LaCoN3(100) surface [P-1, no. 2], 12.1 Å film by GGA-PBEsol → surface energy per unit area 0.63 J m⁻²
Mg8Ga(001) surface [I4/mmm, no. 139], 6.6 Å film by SOGGA (remark: doubtful: it includes the strain energy of another functional's geometry) → surface energy per unit area 0.87 J m⁻²
CaAuZn3(100) surface [I4mm, no. 107], 6.1 Å film by HSE03 (remark: doubtful: it includes the strain energy of another functional's geometry) → surface energy per unit area 0.85 J m⁻²
Ti4MnRh3(110) surface [P4/mmm, no. 123], 10.5 Å film by PET-OMat-S (machine-learned potential) → surface energy per unit area 2.00 J m⁻²
Sc6Au5Ga(010) surface [Cmmm, no. 65], 14.3 Å film by r2SCAN+SOC (remark: doubtful: it includes the strain energy of another functional's geometry) → surface energy per unit area 1.17 J m⁻²
BaAu5 [P6/mmm], (10-10) surface, 4.0 Å film by HISS (remark: doubtful: it includes the strain energy of another functional's geometry) → surface energy per unit area 0.94 J m⁻²
RhPt8Pd2(100) surface [C2/m, no. 12], 20.3 Å film by WC (remark: doubtful: it includes the strain energy of another functional's geometry) → surface energy per unit area 2.26 J m⁻²
Pb5Sn2Se7 [C2/m], (001) surface, 9.5 Å film by GGA-PBEsol → surface energy per unit area 0.32 J m⁻²
InBiTe(010) surface [Pnma, no. 62], 6.7 Å film by LDA (remark: doubtful: it includes the strain energy of another functional's geometry) → surface energy per unit area 0.53 J m⁻²
Hf2ZrCoCu2Al3(110) surface [Amm2, no. 38], 3.7 Å film by GGA-PBEsol → surface energy per unit area 2.29 J m⁻²
Cd2OSe(110) surface [Cmc2_1, no. 36], 3.6 Å film by GGA-PBEsol → surface energy per unit area 0.29 J m⁻²
AgCu9(110) surface [P4/mmm, no. 123], 7.3 Å film by GGA-PBEsol → surface energy per unit area 1.65 J m⁻²